Mo₃SSe₃Te₂, two-dimensional (2D) nanosheet / DFT (LDA) (remark: doubtful) / electron affinity 3.9 eV
CdF₂, two-dimensional (2D) nanosheet, +3.2% uniaxial strain along a shortest lattice vector / DFT-PBE / electron affinity 4.9 eV
SnSSe, two-dimensional (2D) nanosheet / DFT-PBE (remark: doubtful) / electron affinity 5.4 eV
PbCl₂, two-dimensional (2D) nanosheet, +4.5% biaxial strain in its plane / DFT-PBEsol / electron affinity 4.3 eV
WS₂, two-dimensional (2D) nanosheet / DFT-PBE / electron affinity 3.9 eV
SnBiSbTe₄, two-dimensional (2D) nanosheet, +3% uniaxial strain in its plane, at right angles to a shortest lattice vector, other dimensions held / DFT-PBEsol / electron affinity 4.6 eV
MoSSe, two-dimensional (2D) nanosheet, +0.75% uniaxial strain in its plane, at right angles to a shortest lattice vector / DFT-PBE (remark: doubtful) / electron affinity 4.5 eV
Bi₂SeTe₂, two-dimensional (2D) nanosheet / DFT-PBEsol / electron affinity 4.6 eV
GeSSe, two-dimensional (2D) nanosheet, +3% biaxial strain in its plane / SCAN (remark: doubtful) / electron affinity 6.2 eV
WTe₂, two-dimensional (2D) nanosheet, +3% uniaxial strain along a shortest lattice vector / SCAN / electron affinity 3.8 eV
CoBr₂, two-dimensional (2D) nanosheet, +3% biaxial strain in its plane / DFT-PBE / electron affinity 5.7 eV
HfZrSe₆, two-dimensional (2D) nanosheet, +3% biaxial strain in its plane / DFT-r2SCAN (remark: doubtful) / electron affinity 4.8 eV
As₂Se₃, two-dimensional (2D) nanosheet, on the lattice of As2S3 / rSCAN / electron affinity 3.8 eV
Bi₄SSe₅, two-dimensional (2D) nanosheet / DFT-PBE (remark: doubtful) / electron affinity 5.0 eV
Sb₂S₃, two-dimensional (2D) nanosheet / DFT (LDA) / electron affinity 4.4 eV
Pb₂SSe, two-dimensional (2D) nanosheet, +2% uniaxial strain along a shortest lattice vector / vdW-DF-cx (remark: doubtful) / electron affinity 3.3 eV
Zn₂PBr, two-dimensional (2D) nanosheet, -1.5% uniaxial strain along a shortest lattice vector / HSE06@PBE (remark: doubtful) / electron affinity 3.6 eV
GaSe, two-dimensional (2D) nanosheet, +1.5% uniaxial strain in its plane, at right angles to a shortest lattice vector / HSE06@PBE / electron affinity 3.8 eV
GeBi₂Se₂Te₂, two-dimensional (2D) nanosheet / SCAN (remark: doubtful) / electron affinity 5.1 eV
BiSb₃Te₆, two-dimensional (2D) nanosheet / DFT (LDA) / electron affinity 4.5 eV
HfZrS4, sheet, +3% uniaxial strain in its plane, at right angles to a shortest lattice vector, other dimensions held / DFT-PBE / electron affinity 5.2 eV
MgPbO₂, two-dimensional (2D) nanosheet, +3% biaxial strain in its plane / DFT-PBEsol (remark: doubtful) / electron affinity 2.1 eV
Hf₂ZrS₃Se₃, two-dimensional (2D) nanosheet / DFT-PBE / electron affinity 5.1 eV
MoO₃, two-dimensional (2D) nanosheet, +2% biaxial strain in its plane / DFT (LDA) / electron affinity 6.8 eV
SnPtS4, sheet, +2% uniaxial strain along a shortest lattice vector / DFT-HSE06 / electron affinity 4.7 eV
VReSe₂S₂, two-dimensional (2D) nanosheet, +1% uniaxial strain in its plane, at right angles to a shortest lattice vector / DFT-PBE (remark: doubtful) / electron affinity 4.3 eV
Hf₂TiS₅Se, two-dimensional (2D) nanosheet, on the lattice of Hf2ZrS5Se / SCAN / electron affinity 5.6 eV
GeSb2Se2Te2, sheet / rVV10 (remark: doubtful) / electron affinity 5.6 eV
PbSnI₆, two-dimensional (2D) nanosheet / HSE06+D3(BJ) / electron affinity 5.1 eV
AuCl, two-dimensional (2D) nanosheet / PBE+D3 / electron affinity 3.5 eV
ZrS₂, two-dimensional (2D) nanosheet, +1.5% uniaxial strain along a shortest lattice vector / WC / electron affinity 5.3 eV
Sn₃MgO₄, two-dimensional (2D) nanosheet, +1.5% biaxial strain in its plane / DFT-HSE06 (remark: doubtful) / electron affinity 1.8 eV